First-principles data

## amorphous In-Ga-O with In:Ga = 2:1, Ga atom (bonded to 5 O at 1.82 to 2.19 Å), defect-free, quenched sample 3
HSE06 on r2SCAN geometries results
remark: such values missed their lab check; a learned potential made the glass
NQCC C_Q for Ga-71: -27.7 MHz

## amorphous In-Ga-O with In:Ga = 1:2, Ga atom (bonded to 4 O; to 5 O without the defect; 2.49 Å from the defect) at an O vacancy holding one H (charge +1; as H on metal; the missing O was bonded to 2 In and 2 Ga; nearest metals Ga at 1.9 Å, In at 2.1 Å, In at 2.3 Å, Ga at 2.5 Å and Ga at 3.7 Å)
DFT (r2SCAN) results
remark: such values missed their lab check; a learned potential made the glass; the structure isn't a minimum in HSE06
NQCC C_Q for Ga-71: 24.3 MHz
quadrupole asymmetry parameter η: 0.16

## amorphous Ga2O3, Ga atom (neighbours O at 1.89, 1.91, 1.91, 1.96 and 2.05 Å; nearest metal Ga at 2.86 Å; 2.16 Å from the defect) at an O vacancy (charge +2; the missing O was bonded to 4 Ga; nearest metals Ga at 2.1 Å, Ga at 2.2 Å, Ga at 2.3 Å, Ga at 2.5 Å and Ga at 3.4 Å)
DFT (r2SCAN) results
remark: such values missed their lab check; a learned potential made the glass
NQCC C_Q for Ga-71: 15.0 MHz
quadrupole asymmetry parameter η: 0.49

## amorphous In-Ga-O with In:Ga = 1:5, Ga atom (bonded to 5 O; to 4 O without the defect; 3.87 Å from the defect) at an O vacancy (charge 0; the missing O was bonded to 3 Ga; nearest metals Ga at 1.9 Å, Ga at 2.2 Å, Ga at 2.4 Å, Ga at 2.6 Å and Ga at 3.9 Å)
LAK on r2SCAN geometries results
remark: such values missed their lab check; a learned potential made the glass
NQCC C_Q for Ga-71: 14.4 MHz

## amorphous Ga-Zn oxide (Ga:Zn = 5:1), Ga atom (bonded to 4 O; 2.73 Å from the defect) at interstitial H (charge +1; as a hydroxyl; nearest metals Ga at 2.3 Å, Zn at 2.3 Å, Ga at 2.7 Å, Ga at 3.0 Å and Ga at 3.6 Å)
HSE06 on r2SCAN geometries results
remark: such values missed their lab check; a learned potential made the glass
NQCC C_Q for Ga-71: 11.1 MHz

## amorphous In-Ga-Zn oxide (In:Ga:Zn = 5:1:6), Ga atom (bonded to 4 O; 3.71 Å from the defect) at interstitial H (charge -1; as H on metal; nearest metals Zn at 1.6 Å, In at 2.6 Å, Zn at 2.7 Å, Ga at 3.1 Å and Zn at 3.1 Å)
DFT (r2SCAN) results
remark: such values missed their lab check; a learned potential made the glass; usually not the lowest form at this charge; includes a lasting rearrangement of the glass; the sign means little, as η is near 1
NQCC C_Q for Ga-71: 23.5 MHz
quadrupole asymmetry parameter η: 0.91

## amorphous multicomponent oxide with In, Ga and Zn cations in a mole ratio of 3:2:1, Ga atom (bonded to 4 O; 2.57 Å from the defect) at interstitial H (charge +1; as a hydroxyl; nearest metals Ga at 2.4 Å, Ga at 2.6 Å, Ga at 2.6 Å, In at 2.6 Å and In at 2.9 Å)
HSE06 on r2SCAN geometries results
remark: such values missed their lab check; a learned potential made the glass
NQCC C_Q for Ga-71: -21.0 MHz

## amorphous multicomponent oxide with In, Ga and Zn cations in a mole ratio of 1:4:1, Ga atom (neighbours O at 1.89, 1.93, 2.02 and 2.05 Å; H at 1.56 Å; nearest metal Ga at 3.01 Å; 1.56 Å from the defect) at interstitial H (charge -1; as H on metal; nearest metals Ga at 1.6 Å, Zn at 2.7 Å, Ga at 3.1 Å, Ga at 3.2 Å and Zn at 3.3 Å)
HSE06 on r2SCAN geometries results
remark: such values missed their lab check; a learned potential made the glass; usually not the lowest form at this charge
NQCC C_Q for Ga-71: -32.5 MHz
quadrupole asymmetry parameter η: 0.16

## amorphous In-Ga-Zn oxide (In:Ga:Zn = 1:3:6), Ga atom (bonded to 5 O; to 4 O without the defect; 3.80 Å from the defect) at interstitial H (charge -1; as H on metal; nearest metals Zn at 1.6 Å, Zn at 1.7 Å, Zn at 2.9 Å, Zn at 3.1 Å and Zn at 3.2 Å)
LAK on r2SCAN geometries results
remark: such values missed their lab check; a learned potential made the glass; usually not the lowest form at this charge; includes a lasting rearrangement of the glass
NQCC C_Q for Ga-71: 15.7 MHz

## amorphous Ga-Zn-O with Ga:Zn = 1:1, Ga atom (bonded to 4 O; 3.66 Å from the defect) at an O vacancy holding two H (charge +2; as one H on metal and a hydroxyl; the missing O was bonded to 2 Ga and 1 Zn; nearest metals Ga at 1.7 Å, Ga at 1.9 Å, Zn at 2.3 Å, Zn at 2.7 Å and Ga at 3.4 Å)
LAK on r2SCAN geometries results
remark: such values missed their lab check; a learned potential made the glass
NQCC C_Q for Ga-71: 5.0 MHz

## amorphous Ga-Zn oxide (Ga:Zn = 1:2), Ga atom (bonded to 4 O; 3.97 Å from the defect) at an O vacancy holding one H (charge -1; as H on metal; the missing O was bonded to 4 Zn; nearest metals Zn at 1.8 Å, Zn at 1.8 Å, Zn at 2.0 Å, Zn at 2.2 Å and Ga at 3.1 Å)
DFT (r2SCAN) results
remark: such values missed their lab check; a learned potential made the glass; it may ionize in a larger cell; metals trap two of the electrons, and in HSE06 such forms are almost never as stable as charge +1
NQCC C_Q for Ga-71: 13.3 MHz
quadrupole asymmetry parameter η: 0.12

## amorphous In-Ga-O with In:Ga = 1:1, Ga atom (bonded to 4 O; 3.35 Å from the defect) at an O vacancy holding one H (charge -1; as H on metal; the missing O was bonded to 3 In and 1 Ga; nearest metals Ga at 1.5 Å, In at 2.4 Å, In at 2.4 Å, In at 2.5 Å and Ga at 3.6 Å)
LAK on r2SCAN geometries results
remark: such values missed their lab check; a learned potential made the glass; it may ionize in a larger cell; metals trap two of the electrons, and in HSE06 such forms are almost never as stable as charge +1
NQCC C_Q for Ga-71: 10.3 MHz